{"formula": "CoSnGe", "sg": "F-43m, No. 216", "xc": "r2SCAN meta-GGA", "interband ε2 (3 eV)": 8.9, "interband ε2 (5 eV)": 10}
{"formula": "Ba2AuAl4Ge3", "sg": "P-4m2, No. 115", "xc": "r2SCAN meta-GGA", "interband ε2 (0.5 eV)": 67, "interband ε2 (0.75 eV)": 31, "interband ε2 (1 eV)": 28, "interband ε2 (1.25 eV)": 29, "interband ε2 (1.5 eV)": 29, "interband ε2 (2 eV)": 19}
{"formula": "Sn3Se", "sg": "Pmm2, No. 25", "xc": "r2SCAN+rVV10", "interband ε2 (0.5 eV)": 58, "interband ε2 (0.75 eV)": 39, "interband ε2 (1 eV)": 26, "interband ε2 (1.25 eV)": 27, "interband ε2 (1.5 eV)": 25, "interband ε2 (2 eV)": 27}
{"formula": "Mg2InGa9", "sg": "P4/mmm", "xc": "r2SCAN meta-GGA", "interband ε2 (0.5 eV)": 178, "interband ε2 (0.75 eV)": 176, "interband ε2 (1 eV)": 122, "interband ε2 (1.25 eV)": 69, "interband ε2 (1.5 eV)": 43, "interband ε2 (2 eV)": 20}
{"formula": "ErPt2Si2", "sg": "I4/mmm, No. 139", "xc": "r2SCAN meta-GGA", "interband ε2 (3 eV)": 11, "interband ε2 (5 eV)": 7.8}
{"formula": "Zr2VCo2", "sg": "Immm", "xc": "r2SCAN meta-GGA", "interband ε2 (3 eV)": 19, "interband ε2 (5 eV)": 8.5}
{"formula": "Sr2Mg2Pt", "sg": "C2/c, No. 15", "xc": "r2SCAN meta-GGA", "interband ε2 (0.5 eV)": 76, "interband ε2 (0.75 eV)": 46, "interband ε2 (1 eV)": 29, "interband ε2 (1.25 eV)": 24, "interband ε2 (1.5 eV)": 17, "interband ε2 (2 eV)": 9.5}
{"formula": "LaNi3Cu2", "sg": "P6/mmm, No. 191", "xc": "r2SCAN meta-GGA", "interband ε2 (3 eV)": 14, "interband ε2 (5 eV)": 6.5}
{"formula": "Heusler Ir2MnAl", "sg": "Fm-3m, No. 225", "xc": "r2SCAN meta-GGA", "interband ε2 (0.5 eV)": 24, "interband ε2 (0.75 eV)": 20, "interband ε2 (1 eV)": 15, "interband ε2 (1.25 eV)": 18, "interband ε2 (1.5 eV)": 18, "interband ε2 (2 eV)": 21}
{"formula": "La2Au6Sn", "sg": "P-3m1, No. 164", "xc": "r2SCAN meta-GGA", "interband ε2 (3 eV)": 7.7, "interband ε2 (5 eV)": 7.8}
{"formula": "MgPtBi", "sg": "F-43m, No. 216", "xc": "r2SCAN meta-GGA", "interband ε2 (0.5 eV)": 22, "interband ε2 (0.75 eV)": 7.9, "interband ε2 (1 eV)": 3.5, "interband ε2 (1.25 eV)": 3.5, "interband ε2 (1.5 eV)": 8.8, "interband ε2 (2 eV)": 6.9}
{"formula": "Eu3Ta2N6", "sg": "I4/mmm, No. 139", "xc": "r2SCAN meta-GGA", "interband ε2 (3 eV)": 4.5, "interband ε2 (5 eV)": 8.4}
{"formula": "MgPdAu2", "sg": "P4/mmm, No. 123", "xc": "r2SCAN meta-GGA", "interband ε2 (3 eV)": 11, "interband ε2 (5 eV)": 4.9}
{"formula": "Hf2CoGe2", "sg": "C2/m, No. 12", "xc": "r2SCAN meta-GGA", "interband ε2 (3 eV)": 15, "interband ε2 (5 eV)": 11}
{"formula": "BaZn3Sn3", "sg": "R-3m, No. 166", "xc": "r2SCAN meta-GGA", "interband ε2 (0.5 eV)": 93, "interband ε2 (0.75 eV)": 48, "interband ε2 (1 eV)": 27, "interband ε2 (1.25 eV)": 21, "interband ε2 (1.5 eV)": 20, "interband ε2 (2 eV)": 21}
{"formula": "Y3Pd3Ag2", "sg": "P6_3/mcm, No. 193", "xc": "r2SCAN meta-GGA", "interband ε2 (3 eV)": 8.9, "interband ε2 (5 eV)": 5.0}
{"formula": "Zr4GaP", "sg": "P4/mcc, No. 124", "xc": "r2SCAN meta-GGA", "interband ε2 (0.5 eV)": 63, "interband ε2 (0.75 eV)": 46, "interband ε2 (1 eV)": 38, "interband ε2 (1.25 eV)": 30, "interband ε2 (1.5 eV)": 25, "interband ε2 (2 eV)": 20}
{"formula": "ZnHf4N3", "sg": "P6_3/mmc, No. 194", "xc": "r2SCAN meta-GGA", "interband ε2 (3 eV)": 7.2, "interband ε2 (5 eV)": 4.2}
{"formula": "Y2Au4Zn5", "sg": "Fmmm, No. 69", "xc": "r2SCAN meta-GGA", "interband ε2 (0.5 eV)": 91, "interband ε2 (0.75 eV)": 81, "interband ε2 (1 eV)": 44, "interband ε2 (1.25 eV)": 34, "interband ε2 (1.5 eV)": 34, "interband ε2 (2 eV)": 20}
{"formula": "Y2ScIr2", "sg": "P4/mbm, No. 127", "xc": "r2SCAN meta-GGA", "interband ε2 (3 eV)": 15, "interband ε2 (5 eV)": 6.7}
{"formula": "Sc2VGaN", "sg": "P4/mmm, No. 123", "xc": "r2SCAN meta-GGA", "interband ε2 (3 eV)": 15, "interband ε2 (5 eV)": 7.1}
{"formula": "Ba4InP4", "sg": "P4_2/nmc, No. 137", "xc": "r2SCAN+rVV10", "interband ε2 (3 eV)": 5.6, "interband ε2 (5 eV)": 8.4}
{"formula": "Nb5Rh4Au", "sg": "P4/mmm, No. 123", "xc": "r2SCAN meta-GGA", "interband ε2 (0.5 eV)": 100, "interband ε2 (0.75 eV)": 47, "interband ε2 (1 eV)": 37, "interband ε2 (1.25 eV)": 28, "interband ε2 (1.5 eV)": 27, "interband ε2 (2 eV)": 31}
{"formula": "Sc4Mg", "sg": "I4/m", "xc": "r2SCAN meta-GGA", "interband ε2 (0.5 eV)": 68, "interband ε2 (0.75 eV)": 44, "interband ε2 (1 eV)": 30, "interband ε2 (1.25 eV)": 24, "interband ε2 (1.5 eV)": 18, "interband ε2 (2 eV)": 12}
{"formula": "Zr5S2", "sg": "C2/c, No. 15", "xc": "r2SCAN meta-GGA", "interband ε2 (3 eV)": 14, "interband ε2 (5 eV)": 7.0}
{"formula": "Cu4AgAu3", "sg": "I4/mmm, No. 139", "xc": "r2SCAN meta-GGA", "interband ε2 (3 eV)": 6.4, "interband ε2 (5 eV)": 4.7}
{"formula": "VCrNiPt", "sg": "Pmmm, No. 47", "xc": "r2SCAN meta-GGA", "interband ε2 (3 eV)": 24, "interband ε2 (5 eV)": 6.9}
{"formula": "LaMgCuGe2", "sg": "I-4m2, No. 119", "xc": "r2SCAN meta-GGA", "interband ε2 (0.5 eV)": 33, "interband ε2 (0.75 eV)": 23, "interband ε2 (1 eV)": 20, "interband ε2 (1.25 eV)": 18, "interband ε2 (1.5 eV)": 18, "interband ε2 (2 eV)": 19}
{"formula": "LaAuAl", "sg": "Pnma, No. 62", "xc": "r2SCAN meta-GGA", "interband ε2 (3 eV)": 10, "interband ε2 (5 eV)": 8.0}
{"formula": "La2Zn6Ga3", "sg": "P-62m, No. 189", "xc": "r2SCAN meta-GGA", "interband ε2 (3 eV)": 15, "interband ε2 (5 eV)": 8.0}
{"formula": "MgHf2Pd9", "sg": "P4/mmm", "xc": "r2SCAN meta-GGA", "interband ε2 (0.5 eV)": 39, "interband ε2 (0.75 eV)": 12, "interband ε2 (1 eV)": 7.3, "interband ε2 (1.25 eV)": 7.9, "interband ε2 (1.5 eV)": 14, "interband ε2 (2 eV)": 33}
{"formula": "Os2MnAl", "sg": "Fm-3m, No. 225", "xc": "r2SCAN meta-GGA", "interband ε2 (0.5 eV)": 25, "interband ε2 (0.75 eV)": 25, "interband ε2 (1 eV)": 29, "interband ε2 (1.25 eV)": 35, "interband ε2 (1.5 eV)": 30, "interband ε2 (2 eV)": 30}